Computed values

formula & case & functional & remark & result \\
\hline
multilayer MoS$_{2}$ (layers: 5, stacking: AbA BcB AbA BaB AbA) & sites lettered from the bottom, anions in capitals & HSE06 on r²SCAN+rVV10 geometries & not checked against measurements & E$_{CBM}$(K) − E$_{vac}$ (top side) -4.218 eV; contribution of layer 1 from the bottom to the conduction band minimum 0.00 %; contribution of layer 2 from the bottom to the conduction band minimum 0.00 %; contribution of layer 3 from the bottom to the conduction band minimum 50 %; contribution of layer 4 from the bottom to the conduction band minimum 50 %; contribution of layer 5 from the bottom to the conduction band minimum 0.00 % \\
H$_{2}$O$_{2}$ on Si(100)-(2×1) with each dimer atom capped by a single H & coverage 0.85 per nm², reacted: split into O (on Si) and OH2 (unbound), 1 O-O and 1 O-H bonds opened and 1 O-H bond formed & rev-vdW-DF2//r²SCAN+rVV10 & not checked against measurements; other products may be lower & reactive adsorption energy E$_{ads}$ vs. gas-phase adsorbate (more negative = stronger binding) -5.10 eV \\
methylated amorphous SiO$_{2}$ with 2.8 Si-CH$_{3}$/nm² and 1.4 OH/nm² (model of SiOCH) & trichloro(cyclopentadienyl)hafnium adsorbed, 1.45 nm² cell, gas at 10 Pa & transition-state theory on ωB97M-V//r²SCAN+rVV10 & not checked against measurements; one patch of a glass that a learned potential made; the slab may have a lower form & log₁₀ of the equilibrium fractional surface coverage of the undissociated molecule at 250 °C, reactions excluded -7.1 \\
Nb on Zr's site in free-standing monolayer ZrNCl (β) & - & HSE06 & a carrier spreads over the cell; such sites, shapes and spins missed their lab check & total magnetic moment (spin only) in charge state 0 1 Bohr magnetons; nearest-neighbour Nb–N distance in charge state 0 2.00 Å; Bader charge of the Nb atom in charge state 0 2.46 e \\
MFM capacitor of tetragonal (P4mm) BaTiO$_{3}$ (001) with its Co-terminated CoAl(001) top and bottom electrodes shorted & 17 cation planes thick, ending in TiO2, CsCl-type CoAl strained to fit the film, abrupt single-domain model & r²SCAN+rVV10 & not checked against measurements; carriers spilled into the film in r2SCAN+rVV10, so barriers and fields reflect a pinned band edge, not the interface & film-center-to-bulk ratio of out-of-plane polarization 83 % \\
Si-for-Hf substitution in a monoclinic HfO$_{2}$(010) stack with TiN(001) electrodes on both sides and 7.5 extra O per nm² & 3.4 Å from the electrode's outer plane at interface 1, in the monoclinic HfO2, at a site bonded to 7 O, 9.4×10¹³ per cm² & PBEsol & one site in one model; the defect moves or rebonds away from this site & ΔN$_{Bader}$ of the electrode due to the defect (positive for electrons gained) 0.01; atoms-in-molecules (AIM) net charge on the silicon atom 3.21 e \\
an intermediate of the gas-phase silylation Ir(acac)(cod) + Si2H6 → Ir(SiH3)(cod) + SiH3OC(CH3)(CHC(CH3)(O)) & singlet, whose only reacting bonds are the old Ir-O and the new Ir-Si; acac: acetylacetonate, cod: 1,5-cyclooctadiene & PBE0-D3(BJ)//ωB97X-D3(BJ) & not checked against measurements & ΔH(298 K) relative to separated reactants -71.6 kJ/mol \\
SiH3F adsorbed on Si-terminated C54-TiSi2(111) & - & r²SCAN+rVV10//rev-vdW-DF2 & the same calculation in rev-vdW-DF2 missed its lab check; some starts fell apart, so it may be short-lived & energy of adsorption (negative = exothermic) -0.50 eV; ΔE$_{f}$ (vs. HF(g), SiH$_{4}$(g), H$_{2}$(g)) -1.66 eV \\